First-principles data

LDA predicts that hexagonal Na6ZnSe3S (P6_3mc, hexagonal) (remark: doubtful: it includes the strain energy of another functional's geometry) has an energy relative to the composition-weighted average of Na6ZnSe4 and Na6ZnS4 in their P63mc forms of 2.869 meV per atom.